Calculated properties

Ce2Te4O11 in C2/c was studied in HSE06 hybrid DFT, where its calculated E_gap equals 3.03 eV.
Within HSE06 hybrid DFT, triclinic C18H15NO4 in P-1 is found to have a calculated E_gap of 2.71 eV.